When I trapped at a vacancy of Ta in hexagonal TaN in P-62m (the lowest of the inequivalent Ta sites, I next to 3 N and 1 Ta, including the vacancy's formation, I taken from I2 gas, removed Ta referred to the pure element) is calculated with r²SCAN+rVV10 on rescaled r²SCAN geometries (remark: not checked against measurements), the solution energy without ZPE correction is 8.08 eV and the energy of dissolution (r2SCAN ZPVE included) is 8.09 eV.

We ran PBEsol on r²SCAN geometries on a Sn-for-N substitution in orthorhombic MoN in Pnma (remark: not checked against measurements; the perfect host can distort, which makes this less sure) and found that its solution energy of Sn relative to bulk Sn and N2 is 9.22 eV.

We ran RPBE on r²SCAN geometries on an excess Ga atom in non-crystalline Ta50Si20N30 (relaxed from the largest voids, mean over sites) (remark: not checked against measurements; a learned potential made the glass) and found that its solution energy relative to bulk Ga is 0.92 eV.

We ran r²SCAN+rVV10 on r²SCAN geometries on gold interstitial in hydrogenated silicon nitride glass (SiN:H), 20 at.% hydrogen (charge +2, Fermi level at mid-gap, mean over cells' lowest sites) (remark: not checked against measurements; the glass is a bond-switching model; an electronic state is unsure; charge or spin leaves the guest in some cells; the guest binds to a flaw of the glass in some cells) and found that its solution energy relative to bulk Au is 3.94 eV and its E_sol (ref. free Au atom) is 0.12 eV.